{"compound": "hafnium diboride", "space_group": "P6/mmm", "system": "H bound to the B vacancy, H next to 1 B", "method": "r²SCAN", "QTAIM atomic charge q(H) [e]": -0.59, "volume of the H atom's Bader basin [Å³]": 4.5}
{"compound": "amorphous indium silicon zinc oxide (In:Si:Zn = 3:1:2 in atomic ratio) with interstitial hydrogen", "system": "charge 0, with H bonded to Zn at 1.67 Å, In at 2.31 Å, and 2.50 Å from the nearest O", "method": "r²SCAN", "remark": "a learned potential made the glass", "QTAIM charge of H [e]": -0.15}